Simulation summary

PBEsol on HSE06 geometries run on zincblende gallium phosphide in F4̄3m, no. 216, interstitial phosphorus (Pᵢ), charge 0, spin 1/2, about Cs symmetry, nucleus: P with 4 Ga at 2.36 to 2.39 Å, 3.12 Å from the atom with the most spin, mean of 2 alike (remark: the isotropic part lacks core polarization; in a test radical the isotropic part was over 25% off the all-electron value) finished: ³¹P Fermi contact hyperfine constant = 118 MHz, axial hyperfine parameter b of phosphorus-31 (with A∥ = a + 2b) = 7.23 MHz
DD-PBE0 on HSE06 geometries run on α-quartz SiO2 in P3221, N on O's site next to P on Si's site, charge +1, spin 1/2, about C1 symmetry, nucleus: P with 3 O at 1.53 Å and 1 N at 1.62 Å, part of the defect, 1.62 Å from the atom with the most spin (remark: the isotropic part lacks core polarization) finished: ³¹P Fermi contact hyperfine constant = -106 MHz, axial hyperfine parameter b of phosphorus-31 (with A∥ = a + 2b) = 2.17 MHz
r2SCAN on HSE06 geometries run on beta-silicon nitride in P6₃/m, no. 176, phosphorus substitutional on nitrogen (P_N), charge -1, spin 1/2, on the N site with 3 Si at a mean 1.74 Å, about C1 symmetry, nucleus: P with 3 Si at 2.08 to 2.18 Å, part of the defect, 2.18 Å from the atom with the most spin (remark: this charge is never the stable one; the isotropic part lacks core polarization) finished: ³¹P Fermi contact hyperfine constant = 14.8 MHz, axial hyperfine parameter b of phosphorus-31 (with A∥ = a + 2b) = 1.92 MHz